α-cristobalite SiO2(101) surface with 4.9 single silanol groups per nm², band of the bend of OH bonded to Hf and Si (one mode per cell) at the reacting site after the step Hf-O-H* + SiCl4 → Hf-O-SiCl3* + HCl (earlier: HfCl4 binds at O-H and loses Cl as HCl, then H2O replaces the grafted group's Cl with OH, releasing HCl (three times)), 1.6 nm² cell; r²SCAN+rVV10 (remark: not checked against measurements; the product may have lower forms); I_IR per cell (E ⊥ surface): 34 km/mol
Si(111), with one H on each top Si atom, band of the bend of SiH bonded to three Si (10 modes per cell) at the reacting site before the step Si-H* + SiMe3(NMe2) → Si-SiMe3* + HNMe2, 1.2 nm² cell; PBEsol (remark: not checked against measurements); I_IR per cell (E ⊥ surface): 0.0 km/mol